DFT (r2SCAN) predicts that MgSn3 [I4/mmm] has an energy width ΔE of the hyperbolic window of 0.00 eV and a mean ε2 over 800–2500 nm (interband only, no Drude term) of 69.
hybrid DFT (HSE06) predicts that Bi2Fe2Al2O9 [Pbam] has a calculated VBM–CBM gap of 3.72 eV.
DFT (r2SCAN) gives Co3Pt12Zn [P4/mmm] a ΔHf of -0.19 eV/atom.
r²SCAN shifted to the HSE06 gap gives TiIrZnAl [F-43m] a refractive index in the long-wavelength limit of 4.71, an electronic dielectric constant of 22.2, a real refractive index (589 nm) of 6.27, an energy at which direct absorption first reaches 1 per micrometre of 1.44 eV, a calculated absorption onset energy minus bandgap of 0.72 eV and an energy at which direct absorption first reaches 10 per micrometre of 1.56 eV.
DFT (r2SCAN) gives AuAgMg3 [C2/m, monoclinic] an average atomic basin volume of magnesium from Bader analysis of 7.4 Å3, an average atomic basin volume of silver from Bader analysis of 33.2 Å3 and an average atomic basin volume of gold from Bader analysis of 37.5 Å3.
DFT (r2SCAN) gives Pt3Pd2Ti4 [C2/m, monoclinic] a N(EF) of 0.61 per eV per atom.
DFT (r2SCAN) predicts that SrC2O4·H2O [P-1, triclinic] has a modulus of hydrostatic compression of 22.2 GPa.
DFT (r2SCAN) predicts that V6RhGe [Pm-3] has a CIE L* of 85, a CIELAB a* of 0.00, a color parameter b* of 5 and a colour coordinate C* (CIELAB) of 5.
r²SCAN+rVV10 gives ZnLa5Te4 [I4/m, tetragonal] a second-order elastic constant C11 of 121 GPa, a second-order elastic constant C12 of 34.4 GPa, a second-order elastic constant C13 of 13.5 GPa, a second-order elastic constant C33 of 148 GPa, a second-order elastic constant C44 of 15.5 GPa and a second-order elastic constant C66 of 31.3 GPa.
DFT (r2SCAN) predicts that Fe4CoGe2 [R-3m] has a worst-axis resistivity scaling figure of merit ρ0 × λ of 15.1 ×10⁻¹⁶ Ω m² and a spin polarization of the current of 77 %.
DFT (r2SCAN) gives Zn5Ag2Ir [I4/mmm, tetragonal] a volume-normalised absorption cross-section of a small spherical particle in water over 400–700 nm of 21 μm²/μm³ and a volume-normalised absorption cross-section of a small spherical particle in water over 700–1350 nm of 3.9 μm²/μm³.
DFT (r2SCAN) gives CrMo5Si2 [P-4m2, tetragonal] a mean ε2 over 800–2500 nm (interband only, no Drude term) of 44.